{"formula": "Si substituting for Ni at the coincidence interface of NiAl(110) with two sheets of graphene", "case": "most stable site, one solute atom per 1.04 nm², matched at 9:20 surface cells, rotated by 30°, graphene strained by 0.8% and -1.2%", "xc": "r2SCAN+rVV10", "remark": "an idealized interface, with no sites tried inside the graphene; a lower, rearranged form isn't counted", "shortest Si-Al distance from the solute [Å]": 2.59, "shortest Si-Ni distance from the solute [Å]": 2.65, "shortest Si-C distance from the solute [Å]": 3.52, "Bader charge of the Si solute [e]": -1.43, "Voronoi volume of the Si solute [Å³]": 17.2}